Task: estimate the MACE-MPA-0 (machine-learned potential) result for WGa₂B₂ (Imm2, #44).
Answer: lowest optical phonon at the zone centre (negative if imaginary) 79.53 cm⁻¹

Q: What does PBE give for Zn2SSe (P-4m2)?
A: The lowest optical phonon at the zone centre (negative if imaginary) is 79.27 cm⁻¹, the mean electronic relative permittivity is 6.636 and the long-wavelength refractive index (mean over directions) is 2.576.